[transition-state theory on PBEsol with r2SCAN+rVV10's prefactor] a single Sb adatom at an A step (with a square microfacet) of Al(111) (remark: the same calculation in r2SCAN+rVV10 missed its lab check on barriers): rate per path of hopping along the step's foot (25 °C) = 1.9e+06 s⁻¹, rate per path of hopping along the step's foot (100 °C) = 3e+07 s⁻¹, rate per path of hopping along the step's foot (250 °C) = 7.3e+08 s⁻¹, rate per path of hopping along the step's foot (400 °C) = 4.2e+09 s⁻¹